According to GW (G₀W₀@PBE), hafnium titanate (HfTiO₄) [No. 115] has a theoretical electronic band gap of 4.0 eV. Experiment gives HfTiO4 (orthorhombic, Pbcn) an optical gap of 3.42 eV (film, annealed, indirect allowed transition, XPS Hf:Ti 0.38:0.62, optical absorption).

At the LDA level, Nb₂SrBa₃O₉ [No. 164] (+3% biaxial (0001) strain at constant perpendicular cell length) shows a theoretical electronic band gap of 2.7 eV.

According to HSE06@PBE, GeSi₂O₆ [No. 21] (-1.5% (001) biaxial strain) has a theoretical electronic band gap of 6.4 eV.

At the LDA level, Sn₂SiGe₃ [No. 44] (+1% biaxial (001) strain at constant perpendicular cell length) shows a theoretical electronic band gap of 0.0 eV.